{"formula": "Ga3AlC2O2", "sg": "Fmm2", "xc": "r²SCAN", "remark": "doubtful", "hole effective mass (harmonic mean over directions) [m0]": 0.527}
{"formula": "LiGaSbH", "sg": "P3m1", "xc": "PBEsol", "hole effective mass (harmonic mean over directions) [m0]": 0.157}
{"formula": "CsSbCl6", "sg": "R-3", "xc": "PBEsol", "remark": "doubtful", "hole effective mass (harmonic mean over directions) [m0]": 3.546}
{"formula": "lead nickel fluoride Pb2NiF6", "sg": "P-3", "xc": "BEEF-vdW", "hole effective mass (harmonic mean over directions) [m0]": 5.571, "G_VRH [GPa]": 21.35, "polycrystalline Young's modulus (Hill) [GPa]": 55.65, "C11 [GPa]": 87.00, "C12 [GPa]": 36.97, "C13 [GPa]": 29.76}
{"formula": "AuAgICl", "sg": "Cm", "xc": "LDA", "hole effective mass (harmonic mean over directions) [m0]": 1.361}
{"formula": "Al4O4I3Br", "sg": "Cm", "xc": "r2SCAN+D3(BJ)", "hole effective mass (harmonic mean over directions) [m0]": 0.450}
{"formula": "SrGaTaS5", "sg": "C2/c", "xc": "r²SCAN", "hole effective mass (harmonic mean over directions) [m0]": 0.293}
{"formula": "cesium aluminum chloride Cs2AlCl5", "sg": "P4/mmm", "xc": "mTASK", "remark": "doubtful", "hole effective mass (harmonic mean over directions) [m0]": 2.779}
{"formula": "Ca4AsSbO", "sg": "I4mm", "xc": "HLE16", "hole effective mass (harmonic mean over directions) [m0]": 0.419}
{"formula": "TiGeO4", "sg": "I-4m2", "case": "biaxial ε∥ = +2.4%, (001) plane", "xc": "PBEsol", "hole effective mass (harmonic mean over directions) [m0]": 1.662, "E(ε) − E(0) [meV atom⁻¹]": 10.58, "direction-averaged in-plane stress σip (positive for tension) [GPa]": 6.439}
{"formula": "Ta2La4Na2S11O", "sg": "P1", "xc": "r²SCAN", "hole effective mass (harmonic mean over directions) [m0]": 0.790, "highest Γ-point phonon frequency of the simulation cell [1/cm]": 662.8, "ΔE_mix vs. P21/c NaLa2TaO6 and P21/c NaLa2TaS6 [meV atom⁻¹]": 16.13}
{"formula": "Ag2SrGeS2Se2", "sg": "C2", "xc": "r2SCAN+rVV10", "hole effective mass (harmonic mean over directions) [m0]": 0.379}
{"formula": "magnesium cadmium zinc telluride Mg2Cd2ZnTe5", "sg": "I-4m2", "xc": "r²SCAN", "hole effective mass (harmonic mean over directions) [m0]": 0.344}
{"formula": "barium thallium niobium oxide Ba2TlNbO6", "sg": "I4/m", "xc": "rVV10", "remark": "doubtful", "hole effective mass (harmonic mean over directions) [m0]": 0.990}
{"formula": "GaCdAsSe", "sg": "R3m", "xc": "r2SCAN+rVV10", "hole effective mass (harmonic mean over directions) [m0]": 0.115}
{"formula": "strontium lanthanum niobium oxide Sr2LaNbO6", "sg": "C2/m", "xc": "r²SCAN", "hole effective mass (harmonic mean over directions) [m0]": 3.111, "highest Γ-point phonon frequency of the simulation cell [1/cm]": 758.4}
{"formula": "Sc2AsPSe8", "sg": "C2", "xc": "HSE06+D3(BJ)", "remark": "doubtful", "hole effective mass (harmonic mean over directions) [m0]": 0.558}
{"formula": "NaLi2As", "sg": "Fm-3m", "xc": "MS2", "hole effective mass (harmonic mean over directions) [m0]": 0.323}
{"formula": "Zn3PbSeTe3", "sg": "Pmm2", "xc": "r2SCAN+rVV10", "hole effective mass (harmonic mean over directions) [m0]": 0.572}
{"formula": "TaBa2NO3", "sg": "Cmcm", "xc": "LDA", "remark": "doubtful", "hole effective mass (harmonic mean over directions) [m0]": 0.437}
{"formula": "HfLi2BaSe3S", "sg": "Cm", "xc": "r²SCAN", "hole effective mass (harmonic mean over directions) [m0]": 0.847, "G_VRH [GPa]": 14.32, "polycrystalline Young's modulus (Hill) [GPa]": 37.72, "Poisson's ratio (Voigt–Reuss–Hill average)": 0.317, "isotropic aggregate VP [km/s]": 3.380}
{"formula": "CaSr2BN3", "sg": "P4/mmm", "xc": "LDA", "remark": "doubtful", "hole effective mass (harmonic mean over directions) [m0]": 0.618}
{"formula": "Ba4SbSe2Br", "sg": "I4/mmm", "xc": "r²SCAN", "hole effective mass (harmonic mean over directions) [m0]": 0.372}
{"formula": "BaSrZnTeO6", "sg": "F-43m", "xc": "PBEsol", "remark": "doubtful", "hole effective mass (harmonic mean over directions) [m0]": 1.111}
{"formula": "CsBaSb", "sg": "P4/nmm", "xc": "PBEsol", "remark": "doubtful", "hole effective mass (harmonic mean over directions) [m0]": 1.111}
{"formula": "AuSbS2", "sg": "Pm", "xc": "r2SCAN+D4", "remark": "doubtful", "hole effective mass (harmonic mean over directions) [m0]": 1.398}
{"formula": "NaC2O2", "sg": "C2/m", "xc": "OFR2", "hole effective mass (harmonic mean over directions) [m0]": 2.742}
{"formula": "cesium rubidium calcium fluoride CsRbCaF4", "sg": "I4mm", "xc": "rSCAN", "remark": "doubtful", "hole effective mass (harmonic mean over directions) [m0]": 3.087}
{"formula": "lanthanum lutetium tantalum oxide LaLuTa2O8", "sg": "C2", "xc": "LMBJ", "hole effective mass (harmonic mean over directions) [m0]": 2.422}
{"formula": "calcium zirconium oxide CaZrO3", "sg": "R-3c", "xc": "r2SCAN+D3(BJ)", "hole effective mass (harmonic mean over directions) [m0]": 0.775}
{"formula": "Li2SnGeSe2S2", "sg": "Cm", "xc": "mBJ", "remark": "doubtful", "hole effective mass (harmonic mean over directions) [m0]": 0.704}
{"formula": "Al6P3SbAs2", "sg": "Cm", "xc": "PBEsol", "hole effective mass (harmonic mean over directions) [m0]": 0.328, "G_VRH [GPa]": 38.44, "polycrystalline Young's modulus (Hill) [GPa]": 98.39, "Poisson's ratio (Voigt–Reuss–Hill average)": 0.280, "empirical Vickers hardness estimate [GPa]": 5.804}